Computed values

optB86b-vdW gives beta-elemental tin(100) (t_film = 14.6 Å) a density of states within about 0.2 eV of the Fermi level of 0.576 states/eV per atom.
rev-vdW-DF2 gives a sheet of Fe2PCl (P4mm) (4 layers) (remark: doubtful) a density of states within about 0.2 eV of the Fermi level of 0.726 states/eV per atom.